Simulation summary

According to r²SCAN+rVV10, the band of the symmetric C-H stretch of CH3 bonded to N (6 modes per cell) at the reacting site after the step Zn-O-H* + Hf(NMe2)4 → Zn-O-Hf(NMe2)3* + HNMe2 (earlier: ZnMe2 binds at O-H and loses Me as CH4, then H2O replaces the grafted group's Me with OH, releasing CH4) on hydroxylated α-cristobalite SiO$_2$(101) (single silanols, 4.9 OH/nm²) (computational cell 1.6 nm² in area) (remark: the product may have lower forms) has a mean length of the stretching bonds of 1.100 Å and a Cartesian force constant between the bond's two atoms (along the bond) of 27.8 eV/Å².